Simulation summary

Ca2ZrTiAs4 (P2/m) by r²SCAN -> per-atom electron population of the occupied Zr(4d) states 2.8, per-atom electron population of the occupied Ti(3d) states 2.7, DOS-weighted average of E − EF over occupied Ti 3d states -2.40 eV, per-atom electron population of the occupied As(4s) states 1.7, DOS-weighted average of E − EF over occupied As 4s states -10.59 eV, per-atom electron population of the occupied As(4p) states 4.2